Computed values

| compound | theory | shortest distance to an S atom at the most stable adsorption site [Å] | height h at the preferred adsorption site, above the top atom of the clean surface [Å] | Bader charge at the preferred adsorption site [e] | size of the adatom's Hirshfeld spin moment at its lowest-energy binding site [μ_B] |
|---|---|---|---|---|---|
| single Si adatom on a WS2 monolayer | r²SCAN+rVV10 | 2.20 | 2.20 | 0.45 | 1.27 |